Relaxed structures from a DFT study of the gas-phase protolysis Ni(CH2CHCH2)2 + CH3CH2OH → Ni(CH2CHCH2)(CH3CH2O) + CH3CHCH2

They can include metastable forms and fragments. Learned potentials proposed many of the starting structures.

A free molecule (5 C, 10 H, 1 Ni and 1 O atoms, singlet), relaxed in ωB97X-D3(BJ):
17
pbc="F F F"
Ni -0.253 0.017 0.962
C 0.672 1.513 1.918
H 0.932 1.422 2.977
H 1.507 1.717 1.237
C -0.644 1.837 1.55
H -1.425 1.908 2.316
C -1.001 1.636 0.189
H -0.3 1.912 -0.609
H -2.057 1.631 -0.095
C 0.856 -1.304 -1.711
H 0.489 -0.285 -1.921
H 1.78 -1.22 -1.115
H 1.107 -1.782 -2.673
C -0.195 -2.105 -0.951
H 0.168 -3.14 -0.803
H -1.114 -2.185 -1.568
O -0.522 -1.57 0.3

A free molecule (5 C, 10 H, 1 Ni and 1 O atoms, triplet), relaxed in ωB97X-D3(BJ):
17
pbc="F F F"
Ni -0.431 0.107 -0.734
C 1.398 0.649 -1.683
H 2.05 0.527 -0.808
H 1.752 0.207 -2.617
C 0.462 1.701 -1.706
H -0.001 1.946 -2.672
C -0.147 2.215 -0.546
H 0.402 2.194 0.406
H -0.953 2.947 -0.626
C 0.031 -1.26 1.759
H -0.166 -0.193 1.971
H 0.238 -1.754 2.723
H 0.946 -1.337 1.144
C -1.156 -1.889 1.034
H -0.953 -2.966 0.865
H -2.053 -1.835 1.682
O -1.418 -1.259 -0.191

The products' complex (8 C, 16 H, 1 Ni and 1 O atoms, singlet), relaxed in ωB97X-D3(BJ):
26
pbc="F F F"
Ni 0.56 0.329 0.51
C 1.216 1.759 -0.723
H 2.296 1.605 -0.61
H 0.85 1.824 -1.749
C 0.474 2.328 0.328
H -0.523 2.739 0.126
C 0.832 1.985 1.642
H 0.172 2.25 2.473
H 1.89 1.854 1.9
C -1.886 -1.311 1.008
H -2.654 -1.757 1.664
H -2.398 -0.612 0.329
C -0.869 -0.596 1.852
H -1.245 0.248 2.443
C 0.396 -1.047 2.11
H 0.998 -0.595 2.904
H 0.763 -1.965 1.645
C -0.596 -0.657 -2.62
H -1.389 -1.361 -2.321
H -0.539 -0.647 -3.722
H -0.9 0.349 -2.282
C 0.736 -1.06 -1.989
H 1.537 -0.383 -2.36
H 1.007 -2.07 -2.363
O 0.682 -1.114 -0.596
H -1.41 -2.093 0.403
